First-principles data

crystal, case, method, remark, result
a 6-layer stack of WS2 in AbA CaC AbA BcB CaC AbA stacking, "sites lettered from the bottom, anions in capitals", rev-vdW-DF2, not checked against measurements; this method probably binds layers somewhat too strongly, interlayer binding energy per interface 22.57 meV/Å²
bilayer of GaSe-type Ga2SSe (S-Ga-Ga-Se from the bottom) on SnS2 sliding from AbC AccA to AbC BaaB stacking, "stacking listed bottom to top, anions in uppercase, layers strained to a common in-plane lattice constant", r²SCAN+rVV10, not checked against measurements, interlayer binding energy (in AbC AccA stacking) 15.23 meV/Å²; interlayer sliding barrier for sliding away from AbC AccA stacking 15.92 meV per unit cell; areal sliding barrier from AbC AccA stacking 1.373 meV/Å²; energy barrier to sliding out of AbC BaaB stacking 13.59 meV per unit cell
single-layer GaSe stacked on polar single-layer CuBiP2Se6, "√3×√3 supercell stacked on 1×1 with a 30° rotation, lattice mismatch taken up by the polar layer, whose dipole points towards the GaSe on its side with Cu", optB86b-vdW, not checked against measurements; sensitive to the choice of valence shells, Eb 19.87 meV/Å²; van der Waals gap (distance between facing atomic planes) 3.170 angstrom
4-layer stack of BN in Ab Bc Ca Ab stacking, "registry given bottom first, anions in caps", optB86b-vdW, not checked against measurements; this method probably binds layers somewhat too strongly, interlayer binding energy per interface 25.32 meV/Å²